First-principles data

| compound | space group | system | theory | remark | result |
|---|---|---|---|---|---|
| Al-terminated Ni$_{2}$Al$_{3}$(10$\bar{1}$1) with an adlayer of O atoms | - | A = 1.21 nm² | RPBE//rev-vdW-DF2 | not checked against measurements; the surface itself rearranges; lies above a mixture of thinner and denser layers in rev-vdW-DF2; may be far too high, as forms that rebuild the surface were set aside | mean formation energy per adsorbate (14.1 per nm², against O2(g)) -3.83 eV |
| atomic H on the Al-terminated θ-CuAl2(001) surface | - | 1.4 H/nm², most stable site | rev-vdW-DF2 | - | largest displacement of a host atom 0.48 Å; strain energy of the host lattice 0.16 eV |
| amorphous In-Ga-Zn oxide (In:Ga:Zn = 2:3:1) | - | O atom (bonded to 2 In and 1 Ga; to 3 In and 1 Ga without the defect; 2.73 Å from the defect) at an O vacancy (charge 0; the missing O was bonded to 1 In and 2 Ga; nearest metals In at 1.3 Å, Ga at 1.8 Å, Ga at 2.4 Å, In at 3.3 Å and Zn at 3.5 Å) | LAK on r2SCAN geometries | such values missed their lab check; a learned potential made the glass | quadrupole coupling C_Q of ¹⁷O 4.27 MHz |
| gas-phase proton-transfer reaction WO(NH$_{2}$)$_{2}$F$_{2}$ + NH$_{3}$ → WO(NH$_{2}$)$_{3}$F + HF | - | - | transition-state theory with Eckart tunneling on PBE0-D3(BJ)//ωB97X-D3(BJ) | the same calculation in ωB97M-V missed its lab check on rates | log10 of the rate constant in cm³ molecule⁻¹ s⁻¹ (100 °C, high-pressure limit) -18.2; log10 of the rate constant in cm³ molecule⁻¹ s⁻¹ (200 °C, high-pressure limit) -17.2; log10 of the rate constant in cm³ molecule⁻¹ s⁻¹ (300 °C, high-pressure limit) -16.5; log10 of the rate constant in cm³ molecule⁻¹ s⁻¹ (400 °C, high-pressure limit) -16.0 |
| Ni | No. 225 | S–vacancy complex, FM spin configuration | PBEsol on rescaled RPBE geometries | not checked against measurements | log10 of the vacancies per host atom needed to trap half of the S (100 °C) -46.7; log10 of the vacancies per host atom needed to trap half of the S (400 °C) -27.0; log10 of the vacancies per host atom needed to trap half of the S (800 °C) -17.8 |
| bare Ta(110) slab | - | surface Ta atom (bonded to 10 Ta, and to Hf of the adsorbate; 0.1 Å below the adsorbate-free surface's top heavy atom) beside the adsorbed product of the step Hf(NMe2)4 → Hf(NMe2)3* + NMe2*, areal coverage of 0.81 per square nanometer | r2SCAN on r2SCAN+rVV10 geometries | the product may have lower forms | Bader charge of Ta (ground state) -0.35 e; Bader charge of Ta (with the core hole, counting its charge) -1.13 e |
| polar Pca2_1 Hf$_{0.5}$Zr$_{0.5}$O$_{2}$(001) slab between the O faces of two IrO$_{2}$(100) electrodes shorted together | - | 8 cation planes thick, ordered alloy, rutile IrO2 strained to fit the film, abrupt single-domain model, polarization counted from cubic fluorite, with 1/2 O removed and 1/2 F added for each outermost cation at its top interface | r2SCAN+rVV10 | not checked against measurements; an electrode reconstructed | difference between the polarities in the two interfaces' mean electron barrier (polarized up minus down) 0.58 eV; energy difference between the polarities (polarized up minus down) 0.35 J/m²; voltage on the top electrode that makes both polarities equally stable (to first order) -0.52 V |
| Br in place of one Si atom 2.8 Å below the Si/Ti-terminated C54-TiSi2(131) surface | - | axes a < b < c | BEEF-vdW on rescaled rev-vdW-DF2 geometries | the same calculation in rev-vdW-DF2 missed its lab check on pure metals | substitution energy (Br taken from gaseous HBr minus ½ H2, Si returned to solid Si) 2.24 eV; segregation energy (from the like site 4.6 Å deep, negative if this site is favored) 0.10 eV |
| Ir(100) slab, initially bare, with Br surface coverage of 6.8 atoms per square nanometre | - | reaction HBr(g) → Br(surface) + 1/2 H2(g), cell area 1.18 nm² | rev-vdW-DF2//r2SCAN+rVV10 | r2SCAN+rVV10 missed its lab check | mean reaction energy (from zero up to this coverage) -1.51 eV |
| cubic Sc$_{2}$O$_{3}$ | No. 206 | interstitial indium atom, at the energy minimum of the migration path | hybrid DFT (HSE06) | a rival form or path lies close; not checked against measurements | relaxation volume (charge +1, Fermi level at the valence band top) 18.4 Å³; relaxation volume (charge +1, Fermi level at the conduction band bottom) 19.7 Å³ |
| wurtzite AlN | - | defect pair of substitutional titanium on the aluminum site and substitutional zinc on the aluminum site, charge +1, spin 1/2, about Cs symmetry, nucleus: Ti with 4 N at 1.89 to 1.93 Å, part of the defect, 4.95 Å from the atom with the most spin | hybrid DFT (HSE06) | - | net spin on the atom (in its Voronoi cell) 0.002 electrons; net s spin on the atom (in its PAW sphere) 0.001 electrons; net p spin on the atom (in its PAW sphere) 0.001 electrons; net d spin on the atom (in its PAW sphere) 0.001 electrons |
| amorphous In-Zn oxide (In:Zn = 1:2) | - | O atom (bonded to 4 Zn; 3.42 Å from the defect) at an O vacancy (charge +2; the missing O was bonded to 2 In and 2 Zn; nearest metals In at 2.2 Å, Zn at 2.2 Å, In at 2.3 Å, Zn at 2.8 Å and Zn at 3.4 Å) | LAK on r2SCAN geometries | such values missed their lab check; a learned potential made the glass | quadrupole coupling C_Q of ¹⁷O -3.16 MHz |